| Crystal | Space group | Method | Elastic constant (C46) [GPa] |
|---|---|---|---|
| AgFeO6Si2 | C2/c | r2SCAN+U | -1.4 |